Calculated properties

## amorphous SiO$_{2}$ surface bearing 4.1 OH groups per nm², reaction O-H* + MoOF4 → O-MoOF3* + HF at a full inhibitor layer of (dimethylamino)trimethylsilane (bound by SiMe3(NMe2) + H* → SiC3H9* + C2H7N; 2.8 per nm²), in-plane cell area 1.45 nm²
HSE06-D3(BJ)//r2SCAN+rVV10 results
remark: not checked against measurements; an unconfirmed saddle; one patch of a glass that a learned potential made; the slab has a lower form
TS energy relative to separated reactants: 1.17 eV
E$_{a}$ from the adsorbed state: 1.71 eV
shift of the transition-state energy by the inhibitor, inhibited less uninhibited surface, each at its best site: 1.68 eV

## amorphous InGaZnO4, In atom (bonded to 5 O; 3.89 Å from the defect) at an O vacancy holding one H (charge -1; as H on metal; the missing O was bonded to 3 In; nearest metals In at 1.9 Å, In at 2.0 Å, In at 2.2 Å, Zn at 3.0 Å and In at 3.1 Å)
r²SCAN results
remark: not checked against measurements; a learned potential made the glass; it may ionize in a larger cell; metals trap two of the electrons, and in HSE06 such forms are almost never as stable as charge +1; without the cell's charged background, about 0.2 eV higher per unit of positive charge; with the core hole its sign may differ
initial-state indium 1s core-electron binding energy minus its mean value in the film without defects: 0.12 eV
defect-induced initial-state shift in the In 1s binding energy of the same atom: 0.05 eV

## surface reaction Ta(NH)F* → TaF* + NH* on the N termination of ε-phase TaN(10-11)
harmonic transition-state theory on RPBE//rev-vdW-DF2 results
remark: the saddle has no imaginary mode on a rigid slab
decadic logarithm of the forward rate coefficient in s⁻¹ at 200 °C: 3.4
decadic logarithm of the forward rate coefficient in s⁻¹ at 300 °C: 5.0
decadic logarithm of the forward rate coefficient in s⁻¹ at 400 °C: 6.1
log10 of the backward rate constant in site⁻¹ s⁻¹ at 300 °C and unit coverages: 7.3

## MgAl2O4 spinel (space group Fd-3m), Hf on Mg's site, in the growth that favours it most, with chemical potentials relative to the elements of -0.85 eV for Hf and -0.96 eV for Mg
r2SCAN with HSE06 band edges results
remark: not checked against measurements
defect formation energy at the valence band maximum (q = +2): -7.32 eV
defect formation energy at the valence band maximum (q = +1): -1.41 eV
defect formation energy at the valence band maximum (q = 0): 5.38 eV
formation energy (E$_{F}$ = E$_{g}$/2): -0.14 eV

## unsupported 5-cation-layer Hf$_{0.5}$Zr$_{0.5}$O$_{2}$ (111) slab cleaved from the monoclinic P21/c phase, alternating planes of hafnium and zirconium, uptake of 6 H$_{2}$O per 49 Å² cell on each face
r2SCAN+rVV10 results
remark: not checked against measurements; some molecules are loosely bound and turn easily; sensitive to the arrangement of H
cation sublattice layer spacing L1–L2 (L1 at the face with the higher vacuum level E$_{vac}$): 2.828 Å
cation sublattice layer spacing L2–L3 (L1 at the face with the higher vacuum level E$_{vac}$): 2.835 Å
cation sublattice layer spacing L3–L4 (L1 at the face with the higher vacuum level E$_{vac}$): 2.834 Å
cation sublattice layer spacing L4–L5 (L1 at the face with the higher vacuum level E$_{vac}$): 2.829 Å

## added Cu atom in a-Ta$_{40}$W$_{35}$Si$_{25}$, relaxation started from the biggest holes in the network, averaged over sites
PBEsol on r2SCAN geometries results
remark: the same calculation in r2SCAN missed its lab check; a learned potential made the glass; other atoms move most in some hops; the glass settled further at some sites; single hops understate the barrier to diffusion
minimum single-hop barrier: 1.23 eV
solution energy at the easiest hop's saddle against bulk Cu: 1.56 eV

## trivalent Si center back-bonded to two N atoms and one O atom near the Si(001)/Si$_{2}$N$_{2}$O interface, 3.4 Å into the amorphous Si2N2O from interface 2, total charge +1, reaction: Si-H + H on an anion → bare Si + H2
r²SCAN results
remark: one path at one site in one model; the bonds that change differ from those named; the reactants have a lower arrangement; only H's modes are counted, with one too many at the saddle; not checked against measurements
ZPE correction to the forward barrier (H): -0.116 eV
zero-point energy contribution to the forward reaction barrier for deuterium: -0.082 eV
ΔE$_{ZPE}$,rev (H): 0.011 eV
ΔZPE of the reverse barrier with deuterium: 0.008 eV
zero-point energy contribution to ΔE of reaction, with hydrogen: -0.127 eV
reaction ZPE change, products minus reactants, with D: -0.090 eV

## amorphous In-Ga-Zn oxide (In:Ga:Zn = 1:4:1), Zn atom (bonded to 4 O; to 5 O without the defect; 3.74 Å from the defect) at an O vacancy holding one H (charge +1; as H on metal; the missing O was bonded to 3 Ga; nearest metals Ga at 1.8 Å, Ga at 2.3 Å, Ga at 2.8 Å, Ga at 3.0 Å and Ga at 3.1 Å)
r²SCAN results
remark: such values missed their lab check; a learned potential made the glass
electric quadrupole interaction constant C_Q(⁶⁷Zn): -8.1 MHz
asymmetry parameter of the nuclear quadrupole interaction: 0.18

## gas-phase dissociative electron attachment e⁻ + SiMe2(NHtBu) → SiMe(NHtBu) + CH3⁻
r2SCAN-D4//ωB97X-D3(BJ) results
remark: not checked against measurements
thermochemical onset at 0 K: 2.22 eV

## wurtzite-phase AlN(0001) capacitor with SrO-terminated SrRuO$_{3}$(001) top and bottom electrodes shorted together, 8 cation planes thick, cubic perovskite SrRuO3 strained to fit the film, abrupt single-domain model, at the interface that the polarization points toward
r2SCAN+rVV10 results
remark: not checked against measurements; an electrode reconstructed
distance between the film's outermost cation plane and the first electrode plane: 2.44 Å
corrugation of the electrode plane nearest the film: 1.64 Å
σ$_{Bader}$ (electrode half next to the interface): -4.76 e/nm²
⟨q$_{Bader}$⟩ of the film's outermost N atoms: -2.39 e
max. height of film N above the film's terminating cation layer: -0.19 Å

## β-Si$_{3}$N$_{4}$, Ir substitutional on Si
DD-RSH-CAM results
d$_{min}$(Ir–N), q = -1: 1.93 Å
off-center displacement of Ir (charge state -1): 0.31 Å
d$_{min}$(Ir–N), q = -2: 2.01 Å
off-center displacement of Ir (charge state -2): 0.19 Å
d$_{min}$(Ir–N), q = -4: 1.93 Å
off-center displacement of Ir (charge state -4): 0.87 Å

## bare Cu(111), reaction Si2Cl6 → Si2Cl5* + Cl*, 0.88 nm² cell, gas at 10 Pa
transition-state theory on r2SCAN+rVV10 results
remark: this method missed its lab check on sticking probabilities; a lower, reacted state exists
log₁₀ of the Arrhenius prefactor for the surface reaction starting from the adsorbed state, in s⁻¹, at 250 °C: 12.8
log10 of the rate constant from the adsorbed state in s⁻¹ at 250 °C: 6.5